Relaxed structures from a DFT study of the ligand transfer O* + SiF4 → O-SiF3* + F*, which hands F to a top Zr atom (originally bonded to 6 O) on bare monoclinic ZrO2(-111)

They can include metastable forms and reference structures, such as a clean host or a free molecule. Learned potentials proposed many of the starting structures, and made any amorphous part.

A slab (F4O72SiZr36), relaxed in r2SCAN+rVV10 with the first 36 atoms held:
113
Lattice="11.9703 0 0 -4.9808 11.1149 0 0 0 27.5" pbc="T T F"
O 8.003 3.232 6
O 2.352 6.937 6
O -3.298 10.642 6
O 10.682 0.442 6.446
O 5.031 4.147 6.446
O -0.619 7.852 6.446
O 4.436 0.532 6.537
O -1.214 4.237 6.537
O 5.106 7.942 6.537
O 8.232 0.659 6.926
Zr 9.528 2.347 6.899
O 2.582 4.364 6.926
Zr 3.877 6.052 6.899
O -3.069 8.069 6.926
Zr -1.773 9.757 6.899
O 1.8 2.027 7.142
O 8.12 5.732 7.142
O 2.47 9.437 7.142
Zr 3.832 2.599 7.155
Zr -1.819 6.304 7.155
Zr 4.501 10.009 7.155
Zr 6.307 0.128 7.431
Zr 0.589 0.353 7.428
Zr 0.657 3.833 7.431
Zr 6.909 4.058 7.428
Zr 6.976 7.538 7.431
Zr 1.258 7.763 7.428
O 5.876 2.143 7.948
O 0.226 5.848 7.948
O 6.546 9.553 7.948
O -0.562 2.257 8.149
O 5.758 5.962 8.149
O 0.108 9.667 8.149
O 8.593 3.098 8.498
O 2.943 6.803 8.498
O -2.708 10.508 8.498
O 3.773 2.952 9.144
O -1.887 6.627 9.132
O 4.439 10.356 9.142
O 6.694 0.212 9.517
O 1.04 3.91 9.523
O 7.355 7.621 9.502
O 0.245 0.309 9.739
O 6.562 4.001 9.737
O 0.916 7.713 9.73
Zr 5.537 2.072 10.059
Zr -0.099 5.771 10.058
Zr 6.203 9.477 10.05
O 4.259 0.471 10.223
O 4.92 7.884 10.226
Zr -0.288 2.291 10.327
O -1.384 4.171 10.285
Zr 6.049 5.993 10.285
Zr 0.397 9.695 10.286
Zr 8.613 3.593 10.518
Zr 2.962 7.302 10.524
O -1.573 9.141 10.547
Zr -2.681 10.995 10.483
O 9.721 1.718 10.567
O 4.099 5.426 10.589
Zr -2.856 7.542 10.738
Zr 8.447 0.12 10.768
Zr 2.811 3.852 10.77
O 1.799 1.884 11.072
O 8.1 5.584 11.068
O 2.457 9.291 11.08
O 7.298 1.977 11.315
O 1.666 5.685 11.291
O -4.012 9.382 11.286
O -1.076 6.748 11.61
O 4.571 2.954 11.684
O 5.256 10.387 11.675
O 6.061 6.502 12.3
O 0.405 10.14 12.321
O -0.297 2.587 12.395
O -2.42 11.015 12.61
O 8.929 3.625 12.681
O 3.204 7.321 12.683
O -3.193 7.457 12.833
O 8.114 0.034 12.87
O 2.448 3.725 12.873
Zr 1.519 1.723 13.236
Zr 7.681 2.038 13.403
Zr 7.723 5.543 13.367
Zr 2.009 5.743 13.442
Zr 2.104 9.209 13.39
Zr -3.626 9.454 13.379
O -0.011 5.137 13.462
O 6.545 3.853 13.644
Zr -1.156 6.975 13.601
Zr 4.505 3.281 13.683
Zr 5.191 10.703 13.663
O 0.263 0.159 13.778
O 0.876 7.51 13.764
O 6.419 8.935 13.843
O 5.782 1.512 13.921
Zr -1.269 3.591 13.924
Zr 5.116 7.235 13.903
Zr -0.508 10.91 13.922
O 3.968 5.341 14.196
O 3.334 1.645 14.258
O 9.571 1.651 14.3
O -2.37 5.477 14.316
O -1.752 9.07 14.253
O 3.986 9.149 14.35
O 6.654 6.376 14.797
O 1.025 10.049 14.813
O 0.591 2.714 14.86
F 1.401 5.248 15.657
F -0.728 4.218 15.984
Si 0.987 3.691 16.116
F 2.576 3.321 16.196
F 0.708 3.405 17.646

A slab (F4O72SiZr36), relaxed in r2SCAN+rVV10 with the first 36 atoms held:
113
Lattice="11.9703 0 0 -4.9808 11.1149 0 0 0 27.5" pbc="T T F"
O 8.003 3.232 6
O 2.352 6.937 6
O -3.298 10.642 6
O 10.682 0.442 6.446
O 5.031 4.147 6.446
O -0.619 7.852 6.446
O 4.436 0.532 6.537
O -1.214 4.237 6.537
O 5.106 7.942 6.537
O 8.232 0.659 6.926
Zr 9.528 2.347 6.899
O 2.582 4.364 6.926
Zr 3.877 6.052 6.899
O -3.069 8.069 6.926
Zr -1.773 9.757 6.899
O 1.8 2.027 7.142
O 8.12 5.732 7.142
O 2.47 9.437 7.142
Zr 3.832 2.599 7.155
Zr -1.819 6.304 7.155
Zr 4.501 10.009 7.155
Zr 6.307 0.128 7.431
Zr 0.589 0.353 7.428
Zr 0.657 3.833 7.431
Zr 6.909 4.058 7.428
Zr 6.976 7.538 7.431
Zr 1.258 7.763 7.428
O 5.876 2.143 7.948
O 0.226 5.848 7.948
O 6.546 9.553 7.948
O -0.562 2.257 8.149
O 5.758 5.962 8.149
O 0.108 9.667 8.149
O 8.593 3.098 8.498
O 2.943 6.803 8.498
O -2.708 10.508 8.498
O 3.772 2.946 9.134
O -1.875 6.651 9.135
O 4.438 10.367 9.145
O 6.701 0.216 9.519
O 1.033 3.918 9.508
O 7.363 7.616 9.512
O 0.238 0.306 9.737
O 6.566 3.998 9.742
O 0.918 7.719 9.736
Zr -0.109 5.774 10.046
Zr 6.207 9.478 10.049
Zr 5.542 2.064 10.05
O 4.254 0.472 10.211
O -1.403 4.178 10.231
O 4.926 7.876 10.206
Zr -0.278 2.292 10.305
Zr 6.043 5.985 10.288
Zr 0.394 9.702 10.29
Zr 8.619 3.591 10.53
Zr 2.971 7.314 10.512
Zr -2.688 11.022 10.511
O 9.734 1.719 10.611
O 4.085 5.423 10.579
O -1.566 9.132 10.586
Zr 2.794 3.831 10.746
Zr -2.851 7.541 10.744
Zr 8.461 0.117 10.791
O 1.775 1.893 11.069
O 8.115 5.578 11.078
O 2.454 9.31 11.097
O 7.289 1.972 11.328
O 1.642 5.677 11.287
O -4.003 9.398 11.285
O 4.553 2.962 11.649
O -1.071 6.672 11.657
O 5.234 10.332 11.671
O -0.263 2.789 12.327
O 6.06 6.452 12.311
O 0.392 10.167 12.312
O 3.258 7.305 12.622
O -2.402 11.046 12.648
O 8.898 3.612 12.729
O -3.192 7.476 12.831
O 8.158 0.065 12.93
O 2.458 3.758 12.854
Zr 1.402 1.837 13.387
Zr 7.613 2.071 13.412
Zr 7.761 5.54 13.375
Zr 2.053 5.777 13.362
Zr 2.095 9.251 13.386
Zr -3.608 9.472 13.365
Zr 4.474 3.289 13.635
Zr -1.136 7.064 13.631
O 0.232 0.131 13.712
O 5.698 1.521 13.74
O 6.515 3.859 13.669
O 0.914 7.587 13.68
Zr 5.217 10.572 13.694
O 6.44 8.881 13.84
Zr -1.144 3.681 13.933
O 0.127 5.281 13.876
Zr 5.119 7.186 13.915
Zr -0.539 10.956 13.9
O 9.709 1.635 14.293
O 3.902 5.359 14.279
O -2.319 5.545 14.312
O 3.975 9.037 14.327
O -1.745 9.075 14.27
O 3.292 1.747 14.364
O 0.357 2.695 14.813
O 6.674 6.345 14.806
O 1.009 10.11 14.798
F 7.809 1.672 15.788
F 9.901 0.008 15.933
F 9.792 3.291 15.929
Si 9.443 1.632 15.968
F 9.629 1.64 17.543

A slab (F4O72SiZr36), relaxed in r2SCAN+rVV10 with the first 36 atoms held:
113
Lattice="11.9703 0 0 -4.9808 11.1149 0 0 0 27.5" pbc="T T F"
O 8.003 3.232 6
O 2.352 6.937 6
O -3.298 10.642 6
O 10.682 0.442 6.446
O 5.031 4.147 6.446
O -0.619 7.852 6.446
O 4.436 0.532 6.537
O -1.214 4.237 6.537
O 5.106 7.942 6.537
O 8.232 0.659 6.926
Zr 9.528 2.347 6.899
O 2.582 4.364 6.926
Zr 3.877 6.052 6.899
O -3.069 8.069 6.926
Zr -1.773 9.757 6.899
O 1.8 2.027 7.142
O 8.12 5.732 7.142
O 2.47 9.437 7.142
Zr 3.832 2.599 7.155
Zr -1.819 6.304 7.155
Zr 4.501 10.009 7.155
Zr 6.307 0.128 7.431
Zr 0.589 0.353 7.428
Zr 0.657 3.833 7.431
Zr 6.909 4.058 7.428
Zr 6.976 7.538 7.431
Zr 1.258 7.763 7.428
O 5.876 2.143 7.948
O 0.226 5.848 7.948
O 6.546 9.553 7.948
O -0.562 2.257 8.149
O 5.758 5.962 8.149
O 0.108 9.667 8.149
O 8.593 3.098 8.498
O 2.943 6.803 8.498
O -2.708 10.508 8.498
O 3.769 2.947 9.138
O -1.88 6.64 9.141
O 4.444 10.359 9.14
O 6.692 0.207 9.511
O 1.038 3.913 9.519
O 7.361 7.628 9.509
O 0.246 0.309 9.737
O 6.56 4.005 9.733
O 0.912 7.709 9.738
Zr 5.535 2.066 10.047
Zr -0.101 5.774 10.063
Zr 6.208 9.475 10.051
O 4.256 0.467 10.22
O 4.913 7.888 10.21
Zr -0.286 2.289 10.317
O -1.389 4.171 10.269
Zr 6.047 6 10.28
Zr 0.394 9.695 10.292
Zr 8.609 3.598 10.503
Zr 2.958 7.3 10.532
Zr -2.683 11.006 10.499
O 9.723 1.717 10.572
O 4.095 5.429 10.595
O -1.57 9.138 10.575
Zr 8.448 0.116 10.759
Zr 2.804 3.851 10.759
Zr -2.849 7.54 10.76
O 1.786 1.889 11.089
O 8.104 5.589 11.064
O 2.45 9.291 11.075
O 7.291 1.969 11.295
O 1.647 5.677 11.315
O -4.003 9.399 11.297
O 4.571 2.947 11.66
O -1.071 6.697 11.659
O 5.255 10.38 11.671
O 6.087 6.552 12.278
O 0.398 10.148 12.327
O -0.296 2.639 12.377
O 8.898 3.611 12.643
O -2.409 11.059 12.645
O 3.214 7.33 12.681
O 2.466 3.736 12.845
O 8.105 0.028 12.856
O -3.181 7.479 12.851
Zr 1.498 1.791 13.301
Zr 7.657 2.029 13.373
Zr 7.72 5.561 13.357
Zr 2.097 9.211 13.388
Zr -3.612 9.48 13.388
Zr 2.042 5.721 13.463
Zr 4.521 3.3 13.644
O 6.553 3.856 13.632
O 0.022 5.152 13.721
Zr -1.139 6.978 13.655
Zr 5.191 10.707 13.655
O 0.254 0.199 13.781
O 0.897 7.511 13.75
O 5.762 1.514 13.889
Zr -1.352 3.544 13.875
Zr 5.127 7.261 13.883
O 6.435 8.964 13.852
Zr -0.514 10.928 13.933
O 4.06 5.354 14.114
O 9.552 1.648 14.255
O 3.315 1.726 14.341
O -2.385 5.454 14.281
O -1.747 9.087 14.274
O 3.989 9.157 14.345
O 6.662 6.394 14.784
O 1.018 10.059 14.813
O 0.546 2.851 14.852
F 2.019 4.661 15.482
F -1.2 3.725 16.054
Si 0.534 4.022 16.053
F 0.141 5.545 16.455
F 0.989 3.338 17.394

A slab (F4O72SiZr36), relaxed in r2SCAN+rVV10 with the first 36 atoms held:
113
Lattice="11.9703 0 0 -4.9808 11.1149 0 0 0 27.5" pbc="T T F"
O 8.003 3.232 6
O 2.352 6.937 6
O -3.298 10.642 6
O 10.682 0.442 6.446
O 5.031 4.147 6.446
O -0.619 7.852 6.446
O 4.436 0.532 6.537
O -1.214 4.237 6.537
O 5.106 7.942 6.537
O 8.232 0.659 6.926
Zr 9.528 2.347 6.899
O 2.582 4.364 6.926
Zr 3.877 6.052 6.899
O -3.069 8.069 6.926
Zr -1.773 9.757 6.899
O 1.8 2.027 7.142
O 8.12 5.732 7.142
O 2.47 9.437 7.142
Zr 3.832 2.599 7.155
Zr -1.819 6.304 7.155
Zr 4.501 10.009 7.155
Zr 6.307 0.128 7.431
Zr 0.589 0.353 7.428
Zr 0.657 3.833 7.431
Zr 6.909 4.058 7.428
Zr 6.976 7.538 7.431
Zr 1.258 7.763 7.428
O 5.876 2.143 7.948
O 0.226 5.848 7.948
O 6.546 9.553 7.948
O -0.562 2.257 8.149
O 5.758 5.962 8.149
O 0.108 9.667 8.149
O 8.593 3.098 8.498
O 2.943 6.803 8.498
O -2.708 10.508 8.498
O 3.779 2.959 9.135
O -1.879 6.64 9.139
O 4.445 10.371 9.137
O 6.697 0.216 9.514
O 1.04 3.921 9.52
O 7.363 7.626 9.508
O 0.241 0.312 9.749
O 6.561 4.007 9.736
O 0.909 7.71 9.733
Zr 5.542 2.068 10.047
Zr -0.104 5.777 10.051
Zr 6.206 9.487 10.056
O 4.257 0.469 10.196
O -1.393 4.173 10.248
O 4.918 7.883 10.189
Zr 6.048 6.002 10.284
Zr 0.398 9.7 10.289
Zr -0.289 2.307 10.354
Zr 8.617 3.607 10.518
Zr 2.969 7.316 10.519
Zr -2.678 10.992 10.485
O 9.733 1.727 10.615
O 4.096 5.429 10.603
O -1.562 9.128 10.578
Zr 2.811 3.854 10.741
Zr 8.454 0.117 10.764
Zr -2.853 7.537 10.75
O 1.812 1.882 11.046
O 8.095 5.594 11.065
O 2.445 9.292 11.06
O 7.303 1.99 11.298
O 1.648 5.685 11.299
O -3.998 9.393 11.285
O 4.561 2.938 11.661
O -1.075 6.665 11.665
O 5.217 10.336 11.672
O 6.064 6.539 12.3
O 0.404 10.185 12.315
O -0.213 2.739 12.397
O -2.375 11.06 12.63
O 8.917 3.674 12.699
O 3.245 7.337 12.658
O 8.067 0.017 12.845
O 2.458 3.738 12.841
O -3.202 7.483 12.829
Zr 1.532 1.758 13.196
Zr 7.676 2.051 13.36
Zr 7.731 5.566 13.363
Zr 2.02 5.747 13.384
Zr 2.109 9.231 13.374
Zr -3.627 9.469 13.375
O 0.238 0.169 13.53
Zr 4.517 3.308 13.645
O 6.533 3.873 13.605
Zr -1.138 7.036 13.643
O 0.895 7.544 13.676
Zr 5.169 10.721 13.674
O 5.767 1.532 13.912
O 0.118 5.167 13.934
Zr 5.125 7.271 13.911
O 6.447 8.948 13.918
Zr -0.498 10.95 13.927
Zr -1.323 3.625 14.025
O 9.567 1.604 14.095
O -1.736 9.067 14.243
O 3.314 1.749 14.318
O 3.895 5.35 14.259
O -2.358 5.545 14.292
O 3.977 9.148 14.354
O 6.632 6.357 14.799
O 1.014 10.053 14.808
O 0.437 2.409 14.966
F 10.202 3.446 15.914
F 10.96 0.345 15.973
Si 0.235 1.348 16.136
F 1.463 0.335 16.157
F 0.131 1.949 17.571

A slab (F4O72SiZr36), relaxed in r2SCAN+rVV10 with the first 36 atoms held:
113
Lattice="11.9703 0 0 -4.9808 11.1149 0 0 0 27.5" pbc="T T F"
O 8.003 3.232 6
O 2.352 6.937 6
O -3.298 10.642 6
O 10.682 0.442 6.446
O 5.031 4.147 6.446
O -0.619 7.852 6.446
O 4.436 0.532 6.537
O -1.214 4.237 6.537
O 5.106 7.942 6.537
O 8.232 0.659 6.926
Zr 9.528 2.347 6.899
O 2.582 4.364 6.926
Zr 3.877 6.052 6.899
O -3.069 8.069 6.926
Zr -1.773 9.757 6.899
O 1.8 2.027 7.142
O 8.12 5.732 7.142
O 2.47 9.437 7.142
Zr 3.832 2.599 7.155
Zr -1.819 6.304 7.155
Zr 4.501 10.009 7.155
Zr 6.307 0.128 7.431
Zr 0.589 0.353 7.428
Zr 0.657 3.833 7.431
Zr 6.909 4.058 7.428
Zr 6.976 7.538 7.431
Zr 1.258 7.763 7.428
O 5.876 2.143 7.948
O 0.226 5.848 7.948
O 6.546 9.553 7.948
O -0.562 2.257 8.149
O 5.758 5.962 8.149
O 0.108 9.667 8.149
O 8.593 3.098 8.498
O 2.943 6.803 8.498
O -2.708 10.508 8.498
O 3.772 2.948 9.14
O -1.887 6.62 9.136
O 4.441 10.358 9.138
O 6.693 0.211 9.514
O 1.037 3.912 9.526
O 7.357 7.622 9.506
O 0.246 0.316 9.741
O 6.562 4.003 9.734
O 0.91 7.707 9.729
Zr 5.54 2.069 10.049
Zr 6.206 9.48 10.049
Zr -0.102 5.772 10.055
O 4.262 0.468 10.224
O 4.919 7.885 10.22
O -1.381 4.167 10.303
Zr 6.048 5.994 10.284
Zr 0.396 9.692 10.287
Zr -0.287 2.296 10.359
Zr 8.614 3.596 10.52
Zr 2.962 7.303 10.523
Zr -2.681 10.998 10.482
O 9.724 1.722 10.585
O 4.093 5.426 10.588
O -1.574 9.136 10.551
Zr -2.856 7.543 10.743
Zr 8.447 0.117 10.758
Zr 2.807 3.851 10.761
O 1.805 1.884 11.076
O 8.1 5.583 11.07
O 2.449 9.284 11.064
O 7.302 1.983 11.304
O 1.65 5.682 11.306
O -4.009 9.399 11.283
O -1.07 6.724 11.627
O 4.573 2.954 11.662
O 5.252 10.385 11.663
O 6.057 6.502 12.298
O 0.387 10.12 12.323
O -0.263 2.588 12.437
O -2.417 11.039 12.621
O 8.916 3.635 12.704
O 3.212 7.32 12.677
O 8.075 0.005 12.837
O -3.199 7.482 12.82
O 2.456 3.728 12.86
Zr 1.513 1.733 13.242
Zr 7.684 2.021 13.385
Zr 7.721 5.553 13.367
Zr 2.012 5.737 13.431
Zr 2.101 9.209 13.387
Zr -3.628 9.466 13.38
Zr 4.531 3.284 13.646
O 6.55 3.849 13.644
Zr -1.149 7.009 13.612
Zr 5.179 10.702 13.65
O 0.012 5.161 13.664
O 0.269 0.171 13.807
O 0.894 7.516 13.772
O 6.424 8.93 13.833
O 5.774 1.504 13.885
Zr 5.116 7.245 13.9
Zr -0.508 10.921 13.924
Zr -1.337 3.613 13.997
O 9.562 1.559 14.194
O 3.962 5.329 14.205
O 3.333 1.69 14.293
O -2.383 5.546 14.291
O -1.757 9.083 14.263
O 3.981 9.147 14.351
O 6.641 6.375 14.798
O 1.019 10.058 14.814
O 0.708 2.784 14.975
F 1.652 5.08 15.764
F 10.309 3.566 15.901
Si 1.349 3.549 16.204
F 2.776 3.03 16.62
F 0.521 3.636 17.52

A slab (F4O72SiZr36), relaxed in r2SCAN+rVV10 with the first 36 atoms held:
113
Lattice="11.9703 0 0 -4.9808 11.1149 0 0 0 27.5" pbc="T T F"
O 8.003 3.232 6
O 2.352 6.937 6
O -3.298 10.642 6
O 10.682 0.442 6.446
O 5.031 4.147 6.446
O -0.619 7.852 6.446
O 4.436 0.532 6.537
O -1.214 4.237 6.537
O 5.106 7.942 6.537
O 8.232 0.659 6.926
Zr 9.528 2.347 6.899
O 2.582 4.364 6.926
Zr 3.877 6.052 6.899
O -3.069 8.069 6.926
Zr -1.773 9.757 6.899
O 1.8 2.027 7.142
O 8.12 5.732 7.142
O 2.47 9.437 7.142
Zr 3.832 2.599 7.155
Zr -1.819 6.304 7.155
Zr 4.501 10.009 7.155
Zr 6.307 0.128 7.431
Zr 0.589 0.353 7.428
Zr 0.657 3.833 7.431
Zr 6.909 4.058 7.428
Zr 6.976 7.538 7.431
Zr 1.258 7.763 7.428
O 5.876 2.143 7.948
O 0.226 5.848 7.948
O 6.546 9.553 7.948
O -0.562 2.257 8.149
O 5.758 5.962 8.149
O 0.108 9.667 8.149
O 8.593 3.098 8.498
O 2.943 6.803 8.498
O -2.708 10.508 8.498
O 3.786 2.955 9.131
O -1.884 6.644 9.142
O 4.439 10.357 9.139
O 6.693 0.212 9.514
O 1.039 3.924 9.514
O 7.365 7.626 9.516
O 0.241 0.304 9.749
O 6.566 4.005 9.74
O 0.904 7.708 9.732
Zr 5.547 2.063 10.049
Zr -0.112 5.779 10.049
Zr 6.211 9.484 10.067
O 4.254 0.467 10.223
O -1.392 4.171 10.248
O 4.923 7.881 10.215
Zr -0.29 2.303 10.339
Zr 6.053 5.997 10.287
Zr 0.394 9.698 10.288
Zr 8.622 3.602 10.524
Zr 2.967 7.312 10.518
Zr -2.688 10.977 10.488
O 9.729 1.724 10.595
O 4.093 5.428 10.578
O -1.571 9.127 10.575
Zr 2.817 3.859 10.719
Zr 8.457 0.113 10.761
Zr -2.862 7.541 10.772
O 1.826 1.883 11.012
O 8.105 5.591 11.077
O 2.434 9.287 11.063
O 7.307 1.979 11.301
O 1.645 5.679 11.296
O -4.009 9.397 11.321
O 4.576 2.954 11.657
O -1.08 6.666 11.666
O 5.227 10.362 11.669
O 6.046 6.465 12.307
O 0.377 10.158 12.322
O -0.215 2.698 12.376
O 3.237 7.319 12.648
O 8.928 3.651 12.703
O -2.464 11.06 12.66
O 2.467 3.73 12.823
O 3.069 11.104 12.85
O -3.216 7.481 12.856
Zr 1.561 1.818 13.161
Zr 7.682 2.04 13.368
Zr 7.743 5.546 13.373
Zr 2.022 5.731 13.385
Zr 2.074 9.201 13.372
Zr -3.615 9.458 13.46
Zr 4.54 3.297 13.644
Zr -1.137 7.004 13.647
O 6.553 3.852 13.654
O 0.896 7.511 13.702
Zr 5.074 10.663 13.687
O 0.186 0.215 13.774
O 6.41 8.924 13.817
O 5.768 1.509 13.886
O 0.134 5.114 13.923
Zr 5.123 7.238 13.908
Zr -0.506 10.937 13.937
O 9.553 1.573 14.11
Zr -1.302 3.575 14.058
O -1.684 9.018 14.203
O 3.331 1.75 14.302
O 3.898 5.329 14.254
O -2.348 5.517 14.293
O 3.931 9.097 14.365
O 6.646 6.365 14.802
O 1.003 10.049 14.812
O 0.479 2.274 14.936
Si 0.308 0.766 15.573
F -3.443 10.724 15.566
F 5.877 11.063 15.797
F 10.202 3.45 15.919
F 0.503 1.089 17.117

A slab (F4O72SiZr36), relaxed in r2SCAN+rVV10 with the first 36 atoms held:
113
Lattice="11.9703 0 0 -4.9808 11.1149 0 0 0 27.5" pbc="T T F"
O 8.003 3.232 6
O 2.352 6.937 6
O -3.298 10.642 6
O 10.682 0.442 6.446
O 5.031 4.147 6.446
O -0.619 7.852 6.446
O 4.436 0.532 6.537
O -1.214 4.237 6.537
O 5.106 7.942 6.537
O 8.232 0.659 6.926
Zr 9.528 2.347 6.899
O 2.582 4.364 6.926
Zr 3.877 6.052 6.899
O -3.069 8.069 6.926
Zr -1.773 9.757 6.899
O 1.8 2.027 7.142
O 8.12 5.732 7.142
O 2.47 9.437 7.142
Zr 3.832 2.599 7.155
Zr -1.819 6.304 7.155
Zr 4.501 10.009 7.155
Zr 6.307 0.128 7.431
Zr 0.589 0.353 7.428
Zr 0.657 3.833 7.431
Zr 6.909 4.058 7.428
Zr 6.976 7.538 7.431
Zr 1.258 7.763 7.428
O 5.876 2.143 7.948
O 0.226 5.848 7.948
O 6.546 9.553 7.948
O -0.562 2.257 8.149
O 5.758 5.962 8.149
O 0.108 9.667 8.149
O 8.593 3.098 8.498
O 2.943 6.803 8.498
O -2.708 10.508 8.498
O 3.769 2.964 9.141
O -1.868 6.677 9.126
O 4.451 10.391 9.144
O 6.703 0.221 9.514
O 1.048 3.911 9.516
O 7.362 7.636 9.505
O 0.254 0.321 9.733
O 6.555 4.008 9.736
O 0.908 7.72 9.745
Zr 5.537 2.073 10.045
Zr -0.089 5.773 10.057
Zr 6.2 9.485 10.053
O 4.251 0.467 10.169
O -1.398 4.169 10.176
O 4.917 7.893 10.179
Zr -0.294 2.301 10.289
Zr 6.038 6.018 10.296
Zr 0.411 9.708 10.31
Zr 8.608 3.622 10.496
Zr 2.954 7.317 10.529
Zr -2.666 11.001 10.484
O 9.744 1.734 10.622
O 4.1 5.429 10.597
O -1.538 9.129 10.645
Zr -2.856 7.529 10.734
Zr 8.453 0.123 10.782
Zr 2.803 3.88 10.772
O 8.079 5.609 11.049
O 1.789 1.889 11.084
O 2.467 9.315 11.079
O 7.302 1.984 11.303
O 1.653 5.685 11.295
O -3.99 9.406 11.283
O -1.174 6.542 11.641
O 4.543 2.921 11.667
O 5.255 10.368 11.681
O 6.073 6.581 12.311
O 0.489 10.341 12.304
O -0.211 2.837 12.355
O 8.95 3.677 12.612
O 3.313 7.343 12.613
O -2.36 11.087 12.629
O -3.181 7.487 12.843
O 8.154 0.07 12.906
O 2.438 3.771 12.892
Zr 1.574 1.792 13.21
O 0.779 7.635 13.206
Zr 7.686 2.082 13.376
Zr 7.72 5.604 13.365
Zr 2.127 9.198 13.408
Zr -3.606 9.485 13.357
Zr 2.059 5.841 13.489
O 0.28 0.233 13.612
Zr 4.543 3.318 13.641
O 6.574 3.885 13.564
Zr -1.133 7.044 13.595
Zr 5.212 10.718 13.682
Zr -1.299 3.642 13.817
Zr 5.078 7.254 13.946
O 6.467 8.986 13.894
Zr -0.465 10.964 13.918
O 5.809 1.553 14.006
O 0.127 5.256 13.966
O 4.086 5.276 14.132
O -1.724 9.087 14.224
O 3.303 1.748 14.338
O 9.557 1.823 14.283
O -2.351 5.459 14.316
O 4.04 9.189 14.324
O 6.661 6.392 14.808
O 0.993 9.985 14.815
O 0.241 2.518 14.999
F 2.501 7.09 15.057
F 10.946 0.256 15.933
Si 0.038 1.448 16.161
F 1.373 0.672 16.469
F -0.465 2.13 17.479

A slab (F4O72SiZr36), relaxed in r2SCAN+rVV10 with the first 36 atoms held:
113
Lattice="11.9703 0 0 -4.9808 11.1149 0 0 0 27.5" pbc="T T F"
O 8.003 3.232 6
O 2.352 6.937 6
O -3.298 10.642 6
O 10.682 0.442 6.446
O 5.031 4.147 6.446
O -0.619 7.852 6.446
O 4.436 0.532 6.537
O -1.214 4.237 6.537
O 5.106 7.942 6.537
O 8.232 0.659 6.926
Zr 9.528 2.347 6.899
O 2.582 4.364 6.926
Zr 3.877 6.052 6.899
O -3.069 8.069 6.926
Zr -1.773 9.757 6.899
O 1.8 2.027 7.142
O 8.12 5.732 7.142
O 2.47 9.437 7.142
Zr 3.832 2.599 7.155
Zr -1.819 6.304 7.155
Zr 4.501 10.009 7.155
Zr 6.307 0.128 7.431
Zr 0.589 0.353 7.428
Zr 0.657 3.833 7.431
Zr 6.909 4.058 7.428
Zr 6.976 7.538 7.431
Zr 1.258 7.763 7.428
O 5.876 2.143 7.948
O 0.226 5.848 7.948
O 6.546 9.553 7.948
O -0.562 2.257 8.149
O 5.758 5.962 8.149
O 0.108 9.667 8.149
O 8.593 3.098 8.498
O 2.943 6.803 8.498
O -2.708 10.508 8.498
O 3.779 2.959 9.135
O -1.879 6.64 9.138
O 4.445 10.371 9.137
O 6.697 0.216 9.514
O 1.04 3.921 9.52
O 7.363 7.626 9.508
O 0.242 0.312 9.749
O 6.561 4.007 9.736
O 0.909 7.71 9.733
Zr 5.542 2.068 10.047
Zr -0.104 5.777 10.051
Zr 6.206 9.487 10.056
O 4.257 0.469 10.196
O -1.393 4.174 10.248
O 4.918 7.883 10.189
Zr 6.048 6.002 10.284
Zr 0.398 9.7 10.289
Zr -0.289 2.307 10.354
Zr 8.617 3.607 10.518
Zr 2.969 7.316 10.519
Zr -2.678 10.992 10.484
O 9.733 1.727 10.614
O 4.096 5.429 10.603
O -1.562 9.128 10.577
Zr 2.811 3.854 10.741
Zr 8.454 0.117 10.764
Zr -2.853 7.537 10.75
O 1.812 1.882 11.046
O 8.095 5.594 11.065
O 2.445 9.292 11.06
O 7.303 1.99 11.298
O 1.648 5.685 11.299
O -3.998 9.393 11.285
O 4.561 2.938 11.661
O -1.075 6.665 11.664
O 5.218 10.336 11.672
O 6.064 6.539 12.3
O 0.404 10.185 12.315
O -0.213 2.738 12.397
O -2.375 11.06 12.63
O 8.917 3.674 12.699
O 3.245 7.337 12.658
O 8.066 0.017 12.846
O 2.458 3.738 12.841
O -3.202 7.483 12.829
Zr 1.532 1.758 13.196
Zr 7.676 2.051 13.36
Zr 7.731 5.566 13.363
Zr 2.02 5.747 13.384
Zr 2.109 9.231 13.374
Zr -3.627 9.469 13.375
O 0.239 0.169 13.532
Zr 4.517 3.307 13.645
O 6.533 3.872 13.605
Zr -1.138 7.035 13.643
O 0.895 7.544 13.676
Zr 5.169 10.72 13.674
O 5.767 1.532 13.912
O 0.118 5.168 13.934
Zr 5.125 7.271 13.911
O 6.447 8.948 13.918
Zr -0.498 10.95 13.927
Zr -1.323 3.625 14.025
O 9.567 1.604 14.095
O -1.736 9.068 14.242
O 3.314 1.749 14.318
O 3.895 5.35 14.259
O -2.359 5.545 14.292
O 3.977 9.148 14.354
O 6.632 6.357 14.799
O 1.014 10.053 14.808
O 0.436 2.41 14.965
F 10.202 3.446 15.913
F 10.96 0.348 15.975
Si 0.234 1.352 16.138
F 1.463 0.341 16.163
F 0.128 1.956 17.571
